Crystal; Space group; System; experimental value; Method; Remark; Result
cuprite Cu2O; -; (110)-plane biaxial strain: +1.2%; -; rigid-ion Morse (force field); -; lowest ω_opt(Γ) (< 0 if imaginary) -30.45 cm-1
HfZrO4; Cmmm; -; -; DFT (LDA); -; lowest ω_opt(Γ) (< 0 if imaginary) 110.6 cm-1
W3MoO12; P4; -3% biaxial strain in the (001) plane; -; DFT-PBE; -; lowest ω_opt(Γ) (< 0 if imaginary) -123.1 cm-1
TaHfC2; P63mc; -; -; PET-MAD-S 1.6 (machine-learned potential); doubtful: it relaxed to a cell whose proportions differ from the given one's by over 8%; lowest ω_opt(Γ) (< 0 if imaginary) 69.86 cm-1
h-MgO; P63/mmc; -; MgO (Fm-3m): electronic permittivity 3.01 (295 K, from oscillator fit to reflectance, infrared reflectance), refractive index 1.74 (mean index); PBE+D3(BJ); -; "lowest ω_opt(Γ) (< 0 if imaginary) 285.8 cm-1; direction-averaged optical dielectric constant 2.997; n_avg (long-wavelength limit, mean over directions) 1.731; optical birefringence (extraordinary minus ordinary) 0.009"
ordered AlAs0.75Sb0.25; P3m1; -; -; SevenNet-l3i5+D3(BJ) (machine-learned potential); -; lowest ω_opt(Γ) (< 0 if imaginary) 47.24 cm-1
FeCoB2; P21/m; -; -; MACE-MPA-0 (machine-learned potential); -; lowest ω_opt(Γ) (< 0 if imaginary) 173.4 cm-1
SrCa2Zr2Nb2O12; R-3m; -; -; SevenNet-0+D3(BJ) (machine-learned potential); -; lowest ω_opt(Γ) (< 0 if imaginary) -198.8 cm-1